Simulation summary

Q: What does LC-ωPBE-D3(BJ)/SMD//B3LYP-D4 give for the Si–N scission reaction between F⁻ and a water-solvated silicon nitride cluster (Si(NHSiH3)(NH2)2-NHSiH3) (3 additional explicit water molecules, 1 M etchant, associative mechanism) (remark: this method missed its lab check; the change with temperature is unreliable; ωB97M-V's Si-N barriers are far below those from measured etch rates)?
A: The log10 of the Eyring rate per bond in s⁻¹ (80 °C, 1 mol/L of etchant) is -1.9.

Task: estimate the LAK + defect scattering theory result for off-center O_W in W (#229) (remark: spin-orbit coupling would change it).
Answer: residual resistivity in the dilute limit 16.2 μΩ cm per at.%

Q: What does transition-state theory on ωB97M-V//r²SCAN+rVV10 give for the reaction N-H* + PH2(tBu) → N-PH(tBu)* + H2 (PH2(tBu) = (tert-butyl)phosphine) on amorphous Si3N4 with 4.3 NH2 and 4.3 NH per 100 Å² of surface (supercell area 1.16 nm², p_gas = 10 Pa) (remark: r2SCAN+rVV10 missed its lab check on sticking probabilities; its edge-sharing tetrahedra may be unusually reactive; one patch of a glass that a learned potential made; the slab has a lower form; with estimated vibrations)?
A: The Arrhenius activation energy of the reaction from the adsorbed state (250 °C) is 2.34 eV, the log10 of the rate constant of the reaction from the adsorbed state in s⁻¹ (250 °C) is -11.7, the log10 of the reverse rate constant in s⁻¹ (250 °C) is -6.8 and the log10 of the reaction probability per collision (250 °C) is -23.4.

Task: estimate the a collision-limit estimate on ωB97M-V//PBE0-D3(BJ) result for the gas-phase reaction Sb(OiPr)3 → Sb(OiPr)2 + OiPr (remark: not checked against measurements).
Answer: log10 of an upper bound on the high-pressure rate constant in s⁻¹ (200 °C) -15.6, log10 of an upper bound on the high-pressure rate constant in s⁻¹ (300 °C) -9.4 and log10 of an upper bound on the high-pressure rate constant in s⁻¹ (400 °C) -5.0

Task: estimate the r²SCAN-D4//ωB97X-D3(BJ) result for dissociative electron ionisation of isolated Al(NH2)3 (products: Al(NH2)2, NH2⁺, 2 e⁻) (remark: not checked against measurements).
Answer: thermochemical threshold energy at 0 K 15.41 eV

Task: estimate the TASK on r²SCAN geometries result for InAs (space group F-43m) doped with 2.8×10²⁰ cm⁻³ Sn occupying 1.56% of the In sublattice (periodic dopant array, charge state q = 0, cell fixed to the undoped r2SCAN+rVV10 lattice, no SOC) (remark: not checked against measurements).
Answer: band velocity relative to the undoped band's (corrected for the array's band folding, at the Fermi surface) 0.93, spectral weight kept by the unfolded band (at the Fermi surface) 87 %, share of the band on Sn (at the Fermi surface) 7.3 % and share of the band on the replaced atom before doping (at the Fermi surface) 0.9 %

Task: estimate the HSE06 on r²SCAN geometries result for an O atom (bonded to 2 In and 1 Zn; 2.89 Å from the defect) at interstitial H (charge -1; as H on metal; nearest metals In at 1.8 Å, In at 2.8 Å, Zn at 3.1 Å, Ga at 3.1 Å and Zn at 3.3 Å) in amorphous InGaZnO4 (cooled at 270 K/ps) (remark: such values missed their lab check; a learned potential made the glass; usually not the lowest form at this charge).
Answer: quadrupole coupling C_Q of ¹⁷O 4.78 MHz

Q: What does a mean-field microkinetic model on optB88-vdW//rev-vdW-DF2 (worse than guessing on published processes) give for thermal ALD of CuAl2 on Al-terminated θ-CuAl2(001) from Cu(hfac)(vtms), then Al(C2H5)3 (doses: 10 Pa for 2 s then 100 Pa for 10 s, with 5 s purges, hfac: hexafluoroacetylacetonate, vtms: vinyltrimethylsilane, SiC5H12) (remark: this model missed its lab check; the model has no sink for the precursor's carbon, so any that stays limits growth; saturation is unsure, as dense layers rebuild the surface; no growth of CuAl2, with solid C favoured; that may be false, as this functional puts deposition too far uphill; the co-reactant alone keeps depositing its own metal; not yet steady)?
A: The net Al growth per cycle (400 °C) is 0.059 atoms/nm² and the net Cu growth per cycle (400 °C) is 0.00 atoms/nm².

Task: estimate the HSE06 on r²SCAN geometries result for slip by 1/2[1-10] on (111) in InP (F-43m) (in the shuffle set) (remark: not checked against measurements).
Answer: unstable stacking fault energy (also relaxed sideways) 958 mJ/m²

Q: What does r²SCAN give for clean Al-terminated Al5Mo(10-11) surface (R-3c) (cut with its top layer 0.32 Å above the next (Al) layer, termination variant 1, primitive surface cell) (remark: not checked against measurements)?
A: The fraction of electrons reflected into another band is 0.31.

Q: What does one-shot HSE06 on r²SCAN+rVV10 orbitals and geometries give for an m-HfO2 (-101) slab in vacuum (P21/c, 8 cation layers) (H2O adsorbed on both faces, 2 per 35 Å² on each) (remark: not checked against measurements; sensitive to the arrangement of H)?
A: The change in ionisation energy from the bare film (from the bulk band edge, mean of both faces) is -0.49 eV.

Task: estimate the rev-vdW-DF2 result for NO adsorbed on Si-terminated CoSi2(111).
Answer: shortest bond from adsorbate N to surface Si 1.84 Å, shortest bond from adsorbate N to surface Co 1.84 Å, shortest bond from adsorbate O to surface Si 1.81 Å and N-O bond length within the adsorbate 1.38 Å

Task: estimate the B2GP-PLYP-D3(BJ)//ωB97X-D3(BJ) result for the gas-phase dissociative electron attachment e⁻ + AsEt3 → AsEt2⁻ + C2H5 (remark: not checked against measurements).
Answer: thermochemical threshold energy at 0 K 1.83 eV

Q: What does scalar-relativistic MP2 give for an isolated Ru⁰–Xe⁰ atom pair (collision: head-on, energy: CM frame, electronic state: lowest found) (remark: not checked against measurements)?
A: The distance of closest approach (at 1 eV) is 2.225 Å, the distance of closest approach (at 3 eV) is 2.018 Å, the distance of closest approach (at 10 eV) is 1.773 Å, the distance of closest approach (at 30 eV) is 1.520 Å, the distance of closest approach (at 100 eV) is 1.237 Å and the distance of closest approach (at 300 eV) is 0.979 Å.

Q: What does binary-encounter-Bethe (BEB) theory on Hartree-Fock orbitals with an ωB97M-V threshold give for gaseous Ni(NH2)2 (name: diamidonickel) (remark: not checked against measurements; its ionization threshold is unsure; Hartree-Fock's electronic state may differ from DFT's)?
A: The peak total electron-impact ionization cross section is 8.19 Å² and the electron energy at the peak of the ionization cross section is 84 eV.

Task: estimate the r²SCAN+rVV10//rev-vdW-DF2 result for Ti5P3 (Pnma) (remark: not checked against measurements).
Answer: harmonic free energy of formation at 200 °C (from solid Ti and black phosphorus) -1.229 eV/atom, harmonic free energy of formation at 300 °C (from solid Ti and black phosphorus) -1.224 eV/atom and harmonic free energy of formation at 400 °C (from solid Ti and black phosphorus) -1.219 eV/atom